[DFT-r2SCAN] tetragonal LaYO2Te (space group I4mm): rms displacement along one axis at 298 K (La) = 0.076 Å, rms displacement along one axis at 298 K (Y) = 0.079 Å, rms displacement along one axis at 298 K (O) = 0.084 Å, rms displacement along one axis at 298 K (Te) = 0.106 Å
[r2SCAN+rVV10] Cu2MnAlTe4 (space group I-42m): rms displacement along one axis at 298 K (Cu) = 0.136 Å, rms displacement along one axis at 298 K (Mn) = 0.129 Å, rms displacement along one axis at 298 K (Al) = 0.122 Å, rms displacement along one axis at 298 K (Te) = 0.118 Å
[DFT-r2SCAN] rhombohedral Zn2MnAl3S8 (space group R-3m): rms displacement along one axis at 298 K (Zn) = 0.093 Å, rms displacement along one axis at 298 K (Mn) = 0.084 Å, rms displacement along one axis at 298 K (Al) = 0.089 Å, rms displacement along one axis at 298 K (S) = 0.084 Å
[r2SCAN+rVV10] orthorhombic ordered Mg0.5Zn0.5Te (space group Pna2_1): rms displacement along one axis at 298 K (Mg) = 0.135 Å, rms displacement along one axis at 298 K (Zn) = 0.132 Å, rms displacement along one axis at 298 K (Te) = 0.118 Å
[r2SCAN+rVV10] Na4CdP2 (space group R-3m): rms displacement along one axis at 298 K (Na) = 0.157 Å, rms displacement along one axis at 298 K (Cd) = 0.141 Å, rms displacement along one axis at 298 K (P) = 0.120 Å
[DFT-r2SCAN] tetragonal ordered BaHf0.5Ti0.5N2 (space group P4mm): rms displacement along one axis at 298 K (Ba) = 0.090 Å, rms displacement along one axis at 298 K (Hf) = 0.060 Å, rms displacement along one axis at 298 K (Ti) = 0.064 Å, rms displacement along one axis at 298 K (N) = 0.088 Å
[DFT-r2SCAN] BaSiO3 (space group P212121): rms displacement along one axis at 298 K (Ba) = 0.101 Å, rms displacement along one axis at 298 K (Si) = 0.082 Å, rms displacement along one axis at 298 K (O) = 0.120 Å
[DFT-r2SCAN] orthorhombic TaMn2B4 (space group Immm): rms displacement along one axis at 298 K (Ta) = 0.041 Å, rms displacement along one axis at 298 K (Mn) = 0.052 Å, rms displacement along one axis at 298 K (B) = 0.059 Å